Simulation summary

At the r2SCAN+rVV10 level, Pb<sub>3</sub>BrCl<sub>5</sub> (space group C2/m) shows a ΔH<sub>f</sub> of -1.31 eV per atom. According to DFT (r2SCAN), Sr<sub>2</sub>Pt<sub>3</sub>Al<sub>4</sub>Ge (space group P-4m2) has a real relative permittivity (n² − k²) at 633 nm of -11 and an imaginary permittivity ε″ at 633 nm of 20. According to r2SCAN+rVV10, FrYbMnSe<sub>3</sub> (space group Cmcm) has a band center ε_4p − E<sub>F</sub> of occupied Se states of -2.22 eV. According to DFT (r2SCAN), Sm<sub>2</sub>Tl (space group Pmmn) has an abs. cross section per particle volume (small sphere in water, 400–700 nm) of 16 μm²/μm³ and an abs. cross section per particle volume (small sphere in water, 700–1350 nm) of 5.2 μm²/μm³. According to DFT (r2SCAN), K4BiPu3O12 (space group I4/mmm) has an electron effective mass m* of 1.20 mₑ. According to DFT (r2SCAN), TiTa5Fe6 (space group Immm) has a theoretical band gap including spin-orbit coupling of 0.00 eV. At the r2SCAN+SOC level, Cr<sub>2</sub>Pt<sub>9</sub>Sb (space group P4/mmm) shows a MAE per unit volume of 3.29 MJ/m³, a magnetic anisotropy energy (MAE) of 1.9 meV per magnetic atom, a μ₀H_K of 20 T, a magnetic hardness parameter κ of 4.89, a theoretical limit of the magnetic energy product (BH)_max of 34 kJ/m³ and a spin magnetization of 0.42 T. According to DFT (r2SCAN), Ta<sub>4</sub>Nb<sub>3</sub>Fe (space group P4/mmm) has an unscreened plasma energy of the conduction electrons of 6.39 eV, a lowest principal unscreened plasma frequency of 4.55 eV, an energy of the lowest plasmon mode of 21.08 eV, a −ε′/ε″ (633 nm) of 0.37, a solar-weighted absorptance of an optically thick sample of 33 % and a luminous transmittance of a 10 nm thick film of 24 %.